Mg5Cd2S7 (R3m, No. 160) was studied in r2SCAN, where its static dielectric constant equals 6.9.